Calculated properties

According to MACE-MPA-0 (machine-learned potential), the Na_K defect in tetragonal KNbO3 (potassium niobate) (P4mm) (1/8 substitution) has an energy of substitution of 0.17 eV. According to PET-MAD-S 1.6 (machine-learned potential), the Sb_Pd defect in B2 CuPd (Pm-3m) (1/16 substitution) has an energy of substitution of 0.14 eV.